Simulation summary

* tetragonal SrAgIrGe2 (space group I-4m2): PET-OMat-S (machine-learned potential) Hill shear modulus 30.28 GPa, Young's modulus (Voigt–Reuss–Hill average) 79.90 GPa, elastic modulus C11 123.9 GPa, elastic modulus C12 40.52 GPa, elastic modulus C13 57.11 GPa, elastic modulus C33 105.9 GPa
* orthorhombic Sr2TiO4 (space group Pbam): PET-MAD-S 1.6+D3(BJ) (machine-learned potential) Hill shear modulus 67.17 GPa, Young's modulus (Voigt–Reuss–Hill average) 171.4 GPa, polycrystalline Poisson's ratio ν (Hill average) 0.276, aggregate compressional wave velocity V_P 6.587 km/s, transverse sound velocity v_t of the polycrystalline aggregate 3.667 km/s, Debye temperature from elastic constants 508.9 K
* MgCd2Hg2S5 (space group Imm2): PET-OMAD-S (machine-learned potential) Hill shear modulus 15.74 GPa, Young's modulus (Voigt–Reuss–Hill average) 43.33 GPa, polycrystalline Poisson's ratio ν (Hill average) 0.376, aggregate compressional wave velocity V_P 3.799 km/s, transverse sound velocity v_t of the polycrystalline aggregate 1.692 km/s, Debye temperature from elastic constants 195.8 K
* tetragonal SrMg2CuGa (space group I4mm): PET-OMAD-S (machine-learned potential) Hill shear modulus 15.68 GPa, Young's modulus (Voigt–Reuss–Hill average) 41.72 GPa, elastic modulus C11 51.21 GPa, elastic modulus C12 33.28 GPa, elastic modulus C13 36.55 GPa, elastic modulus C33 54.82 GPa